Simulation summary

Compound & System & Theory & Remark & Reaction threshold energy from thermochemistry at 0 K [eV] \\
\hline
the gas-phase ion-pair formation e⁻ + [TaCl5]2 → TaCl5⁺ + TaCl5⁻ + e⁻ & - & B2GP-PLYP-D3(BJ)//ωB97X-D3(BJ) & not checked against measurements & 8.79 \\
the gas-phase dissociative electron attachment e⁻ + 2-C4F6 → CF3CC⁻ + CF3 & parent molecule: hexafluoro-2-butyne & CCSD(T)//ωB97X-D3(BJ) & not checked against measurements & 1.33 \\
ion-pair production in the gas phase (e + ZrF4(AsH3) → AsH3⁺ + ZrF4⁻ + e) & - & PBE0-D3(BJ)//ωB97X-D3(BJ) & not checked against measurements & 9.43 \\
the gas-phase dissociative ionization e⁻ + POF2 → POF⁺ + F + 2 e⁻ & - & PBE0-D3(BJ)//ωB97X-D3(BJ) & not checked against measurements & 15.10 \\
gas-phase reaction e + GeF2I2 → GeF2I + I⁺ + 2e & - & ωB97M-V//ωB97X-D3(BJ) & not checked against measurements & 12.74 \\
gas-phase ion-pair formation e⁻ + InMe(dmae) → InMe⁻ + dmae⁺ (rearranged) + e⁻ & dmae: 2-dimethylaminoethoxo & r²SCAN-D4//ωB97X-D3(BJ) & not checked against measurements & 7.18 \\
the gas-phase dissociative electron attachment e⁻ + ReI2 → ReI⁻ + I & - & B2GP-PLYP-D3(BJ)//ωB97X-D3(BJ) & not checked against measurements & 1.57 \\
gas-phase ion-pair formation e⁻ + InCpMe2 → InCpMe⁺ + CH3⁻ + e⁻ & - & ωB97M-V//ωB97X-D3(BJ) & not checked against measurements & 8.27 \\
the gas-phase ion-pair formation e⁻ + CoCl2(OMe2) → CoCl2⁻ + Me2O⁺ + e⁻ & - & r²SCAN-D4//ωB97X-D3(BJ) & not checked against measurements & 7.77 \\
gas-phase DEA channel Hf(NH2)4 + e⁻ → Hf(NH2)3⁻ + NH2 & - & CCSD(T)//ωB97X-D3(BJ) & not checked against measurements & 4.12 \\
the gas-phase dissociative ionization e⁻ + TiEtCl3 → TiEtCl2 + Cl⁺ + 2 e⁻ & - & ωB97M-V//ωB97X-D3(BJ) & not checked against measurements & 17.06 \\
gas-phase DEA channel GaF3(thf) + e⁻ → GaF2(thf)⁻ (weakly bound fragment complex) + F & thf: tetrahydrofuran & r²SCAN-D4//ωB97X-D3(BJ) & not checked against measurements & 3.30 \\
gas-phase dissociative electron attachment e⁻ + YH(NHMe)2 → YH(NHMe)⁻ + NHMe & - & PBE0-D3(BJ)//ωB97X-D3(BJ) & not checked against measurements & 3.07 \\
gas-phase ion-pair formation e⁻ + Cu(nacnac)(NH3) → Cu(NH3)⁺ + nacnac⁻ + e⁻ & nacnac: N,N'-dimethyl-2,4-pentanediiminato & PBE0-D3(BJ)//ωB97X-D3(BJ) & not checked against measurements & 7.83 \\
the gas-phase ion-pair formation e⁻ + SbClBr2 → SbBr2⁺ + Cl⁻ + e⁻ & - & CCSD(T)//ωB97X-D3(BJ) & not checked against measurements & 7.83 \\
the gas-phase dissociative electron attachment e⁻ + TaF3Cl2 → TaF3Cl⁻ + Cl & - & CCSD(T)//ωB97X-D3(BJ) & not checked against measurements & 2.06 \\